DFT results

| compound | functional | remark | calculated band gap of the dielectric [eV] |
|---|---|---|---|
| GaN covered by Sc0.8Nb0.2O1.7 | dielectric-dependent PBE0 | a learned potential made the glass | 5.57 |
| amorphous Al0.6Y0.4O1.5 on GaN | dielectric-dependent PBE0 | a learned potential made the glass | 6.63 |
| 4H-SiC covered by Sc0.6Sn0.4O1.7 | dielectric-dependent PBE0 | a learned potential made the glass | 4.64 |
| GaN covered by AlO1.09N0.27 | dielectric-dependent PBE0 | a learned potential made the glass | 5.92 |